[DFT (r2SCAN)] amorphous InGaZnO4 of low density (5.53 g/cm³), In atom (neighbours O at 2.04, 2.13, 2.13, 2.17 and 2.17 Å; nearest metal Zn at 3.01 Å; 4.26 Å from the defect) at an O vacancy with one H 2.6 Å away (charge 0; as H on metal; the missing O was bonded to 1 Ga and 3 Zn; the metals nearest to the vacant site are Ga at 2.0 Å, Zn at 2.3 Å, Zn at 2.6 Å, Zn at 2.8 Å and Zn at 3.3 Å) (remark: a learned potential made the glass; the structure isn't a minimum in HSE06; it may ionize in a larger cell; this form is never the stable one in HSE06): net s spin on the atom (in its PAW sphere) = 0.009 electrons, net p spin on the atom (in its PAW sphere) = 0.002 electrons, net d spin on the atom (in its PAW sphere) = 0.000 electrons